{"compound": "amorphous In-Ga-Zn-O (In:Ga:Zn = 1:3:6)", "system": "Ga atom (bonded to 3 O; to 4 O without the defect; 1.26 Å from the defect) at an O vacancy holding one H (charge -1; as H on metal; the missing O was bonded to 2 Ga and 2 Zn; nearest metals Ga at 1.3 Å, Zn at 1.8 Å, Zn at 2.0 Å, Zn at 3.1 Å and Ga at 3.6 Å)", "method": "LAK on r²SCAN geometries", "remark": "such values missed their lab check; a learned potential made the glass; metals trap two of the electrons, and in HSE06 such forms are almost never as stable as charge +1; includes a lasting rearrangement of the glass", "quadrupole coupling C_Q of ⁷¹Ga [MHz]": -32.1}
{"compound": "NH2/NH-terminated amorphous Si3N4 (4.3 NH2/nm², 4.3 NH/nm²)", "system": "full inhibitor layer of ethanethiol (bound by EtSH + NH2* → C2H5S* + NH3), 1.16 nm² supercell, coverage of 3.4 molecules/nm²", "method": "rev-vdW-DF2//r²SCAN+rVV10", "remark": "r2SCAN+rVV10 missed its lab check on layers' densities and losses; one patch of a glass that a learned potential made; the slab has a lower form; this layer may not form", "mean reaction energy per molecule [eV]": -0.22, "reaction energy of putting back the most weakly held molecule [eV]": -0.16}